C12H16N2NiO8 in P-1 by r2SCAN+rVV10 => me* at 17° from the ab-plane normal 6.7 m_0, electron effective mass along a direction 20° from [100] 18 m_0, electron effective mass at 13° from the b axis 28 m_0
HfNbPt4 in C2/m by r2SCAN => DOS at the Fermi level 0.29 per eV per atom